| Compound | Symmetry | Case | Functional | Volume [Å³/atom] |
|---|---|---|---|---|
| MgTi11Si8 | P4/m, No. 83 | -1.6% biaxial strain parallel to (001) | PET-MAD-S 1.6 (machine-learned potential) | 15.1 |